[HSE06] hexagonal BaPdIn (space group P6̄2m), (101̄0) surface, d_slab = 20.1 Å (remark: doubtful: it includes the strain energy of another functional's geometry): surface energy per unit area = 0.53 J m⁻²
[GAM] Mn2Fe5 (space group P-1), (100) surface, 8.7 Å film (remark: doubtful: it includes the strain energy of another functional's geometry): surface energy per unit area = 2.26 J m⁻²
[MS0] cubic SrCaAuAg (space group F4̄3m), (110) surface, d_slab = 7.9 Å (remark: doubtful: it includes the strain energy of another functional's geometry): surface energy per unit area = 0.57 J m⁻²
[optPBE-vdW] hexagonal Mg₃Pt₂PdGa₃ (space group P6̄2m), (101̄0) surface, d_slab = 18.1 Å (remark: doubtful: it includes the strain energy of another functional's geometry): surface energy per unit area = 1.21 J m⁻²
[SevenNet-0 (machine-learned potential)] orthorhombic BaMnF₄ (space group Cmc2₁), (010) surface, d_slab = 15.1 Å (remark: not the ground state): surface energy per unit area = 0.33 J m⁻²
[LDA] trigonal NaLiBe₂As₂ (space group P3̄m1), (112̄0) surface, d_slab = 5.7 Å (remark: doubtful: it includes the strain energy of another functional's geometry): surface energy per unit area = 0.90 J m⁻²
[HISS] Mg4Sc5Al (space group P4/mmm), (110) surface, 5.0 Å film (remark: doubtful: it includes the strain energy of another functional's geometry): surface energy per unit area = 1.17 J m⁻²
[r2SCAN] rhombohedral GeSi₆C (space group R3m), (112̄0) surface, d_slab = 3.7 Å: surface energy per unit area = 0.98 J m⁻²
[PBEsol] BaSrCdPBi (space group Cmc21), (100) surface, 9.2 Å film: surface energy per unit area = 0.68 J m⁻²
[r2SCAN] monoclinic CsAgS₃ (space group C2/c), (100) surface, d_slab = 11.2 Å: surface energy per unit area = 0.48 J m⁻²
[MACE-MPA-0 (machine-learned potential)] rhombohedral Sc₂SbSe (space group R3̄m), (101̄0) surface, d_slab = 10.2 Å: surface energy per unit area = 0.93 J m⁻²
[r2SCAN] monoclinic Mg₂AgInSe₄ (space group Cm), (010) surface, d_slab = 6.4 Å: surface energy per unit area = 0.45 J m⁻²